Calculated properties

1. TiErGe, film with its surfaces parallel to the (001) planes, about 8 Å thick, with Gd for the outermost Er: PBEsol electron work function 2.63 eV
2. rhombohedral Al<sub>3</sub>PtTa<sub>2</sub> in R-3m, rhombohedral, neutral platinum on the aluminum site, 24-atom cell: PBEsol electronic DOS in a window of about ±0.4 eV centered on the Fermi energy 0.547 states/eV per atom
3. orthorhombic W<sub>3</sub>SiO<sub>8</sub> in C222, orthorhombic: r2SCAN average volume per atom 10.7 Å3/atom
4. orthorhombic AlGaSe<sub>3</sub> in Cmc2<sub>1</sub>, orthorhombic, atomically thin sheet, 2 layers: rVV10 EA 4.50 eV
5. orthorhombic Ga<sub>2</sub>Mg<sub>5</sub>Ca in Immm, orthorhombic: HSE06 electronic DOS in a window of about ±0.2 eV centered on the Fermi energy 0.306 states/eV per atom
6. tetragonal In<sub>3</sub>AuBa in I4mm, tetragonal, neutral gold self-interstitial, 25-atom cell, from the pure elements: PBEsol E<sub>form</sub> 0.64 eV
7. B20 CoSi in P213, Ni substituting for Si, 1 in 16: LDA total spin magnetic moment of the cell 0.004 μ_B, maximum site-projected spin moment 0.001 μ_B
8. Cd3Zn2S3Te2 in Cm, Al substituting for Cd (site 2 of 3), 1 in 9: WC (remark: doubtful: it includes the strain energy of another functional's geometry) ΔE<sub>sub</sub> 0.29 eV
9. hexagonal ZnIr<sub>3</sub>(11-20) slab in P-6m2, hexagonal, 5.4 Å film: MVS electron work function 4.52 eV
10. tetragonal cesium strontium chloride(100) slab in P4/mbm, tetragonal, 3.9 Å film: MS1 IP 6.57 eV
11. tetragonal BiZrHf in I4mm, tetragonal, neutral bismuth-site vacancy, 27-atom cell, from the pure elements: rev-vdW-DF2 (remark: doubtful: it includes the strain energy of another functional's geometry) E<sub>form</sub> 2.81 eV
12. Ni<sub>3</sub>Ta, film with its surfaces parallel to the (0001) planes, about 13 Å thick, with Cu for the outermost Ni: HSE06 electronic DOS in a window of about ±0.2 eV centered on the Fermi energy 0.654 states/eV per atom
13. tetragonal Zn<sub>4</sub>Pt<sub>2</sub>La in P4<sub>2</sub>/mnm, tetragonal, neutral argon interstitial, 28-atom cell, from the pure elements: PBEsol E<sub>form</sub> 5.05 eV
14. monoclinic BiCaS<sub>2</sub>Cl in C2/m, monoclinic: r2SCAN lattice parameter a 13.35 Å, unit-cell parameter b 4.012 Å, c 9.998 Å
15. stannite SnCdCu<sub>2</sub>Te<sub>4</sub>, sulfur on the tellurium site, 12.5% S: HSE06 (remark: doubtful) theoretical widest band gap in the vicinity of the Fermi level 0.449 eV
16. cubic InSr<sub>3</sub>O in Pm-3m, cubic, neutral oxygen-site vacancy, 40-atom cell, from the pure elements: MACE-MPA-0 (machine-learned potential) E<sub>form</sub> 5.93 eV
17. PbSnS2 in P-3m1, (10-10) surface, 8.3 Å film: PBEsol EA 4.09 eV
18. wolframite-type scandium orthotantalate, niobium on the scandium site, 1 in 4: HSE06 ΔE<sub>sub</sub> 4.37 eV
19. hexagonal Mo<sub>3</sub>NbS<sub>2</sub>Se<sub>6</sub> in P-6m2, hexagonal, arsenic on the selenium site (site 3 of 3), 1 in 18: r2SCAN electronic DOS in a window of about ±0.4 eV centered on the Fermi energy 0.319 states/eV per atom
20. monoclinic AcHO<sub>2</sub>(100) slab in P2<sub>1</sub>, monoclinic, 17.0 Å film: r2SCAN EA 1.02 eV
21. ZrPd4Zn5 in P4/mmm: TM electronic DOS in a window of about ±0.4 eV centered on the Fermi energy 0.435 states/eV per atom
22. tetragonal Rb2MoOBr5 in I4mm, vanadium replacing molybdenum, substituted fraction x = 1/4: r2SCAN+rVV10 total spin magnetic moment of the cell 3 μ_B, maximum site-projected spin moment 0.476 μ_B
23. orthorhombic cadmium titanium oxide in Pmc2<sub>1</sub>, orthorhombic, indium on the titanium site, 1 in 8: AK13 total spin magnetic moment of the cell 0.942 μ_B, maximum site-projected spin moment 0.142 μ_B
24. C54 titanium disilicide(110) slab in Fddd, orthorhombic, 8.2 Å film: r2SCAN average distance from each atom to its closest neighbor 2.496 Å, film thickness t from the outermost nuclear positions 7.074 Å, closest atom–atom distance 2.476 Å